Q: What does rev-vdW-DF2 give for HfZrB4 in P6/mmm?
A: The D(E) averaged from about 0.4 eV below to about 0.4 eV above EF is 0.094 states/eV per atom.

Q: What does DFT (PBEsol) give for Si6 Ti1 V2 in C222?
A: The D(E) averaged from about 0.4 eV below to about 0.4 eV above EF is 0.379 states/eV per atom.

Q: What does HSE12s+SOC give for a (100) thin film of C1 Ga2 La2 Ru2 (ca. 13 Å thick, in the ordered crystal's own setting, outermost Ga sites occupied by Al)?
A: The D(E) averaged from about 0.2 eV below to about 0.2 eV above EF is 0.485 states/eV per atom.

Q: What does r2SCAN+D4 give for the (100) surface of LaInO in P4/nmm (10.1 Å film)?
A: The D(E) averaged from about 0.2 eV below to about 0.2 eV above EF is 0.212 states/eV per atom.

Task: estimate the hybrid DFT (HSE06) result for the C1b MnRhSb(110) surface (10.6 Å thick layer).
Answer: calculated band gap 0.0 eV

Q: What does DFT (r2SCAN) give for the (100) surface of LaZn2GaGe in Imm2 (8.5 Å film)?
A: The avg. NN distance rNN is 2.680 Å, the geometric slab thickness excluding atomic radii is 6.947 Å and the minimum nearest-neighbour distance is 2.491 Å.

Task: estimate the BEEF-vdW result for a neutral vacant barium site (site 1 of 2) in Ba3 Ni1 O9 Sb2 in P-3m1 (30-atom supercell, referenced to the pure elements) (remark: doubtful: it includes the strain energy of another functional's geometry).
Answer: formation energy 8.3 eV

Task: estimate the DFT (r2SCAN) result for the Ni4 Zn1(110) surface in I4/m (3.9 Å thick layer).
Answer: WF 4.3 eV

Q: What does HLE17 give for PbGeSe2 in Cm?
A: The calculated band gap is 0.8 eV.

Q: What does hybrid DFT (HSE06) give for a (10-10) thin film of Cu4 Ge2 Mn3 (ca. 12 Å thick, in the ordered crystal's own setting, outermost Cu sites occupied by Ni)?
A: The magnetic moment is 1.4 Bohr magnetons per atom.

Task: estimate the DFT (r2SCAN) result for O substituting for C in YRhBC in P4/nmm (1 in 8).
Answer: D(E) averaged from about 0.4 eV below to about 0.4 eV above EF 0.319 states/eV per atom

Q: What does DFT (r2SCAN) give for the (001) surface of Ti2NbPt3 in Imma (5.9 Å film)?
A: The magnetic moment is 0.1 Bohr magnetons per atom.